When a Hf atom (bonded to 6 O at 2.07 to 2.33 Å; 2.0 Å from the defect's centre; 1.4 Å into the monoclinic HfO2 from the interface) at an O vacancy (charge 0; 1.5 Å into the monoclinic HfO2 from the interface) in a stack of m-HfO2(001) on a-SiO2 is calculated with r²SCAN ΔSCF on HSE06 geometries (remark: atoms' shifts narrowly missed their lab check; one small model of the interface; the frozen core made Hf's shifts 21% too large in test molecules), the shift in the hafnium 4f binding energy from its average in the interior of the monoclinic HfO2 in the structure without the defect is 0.21 eV.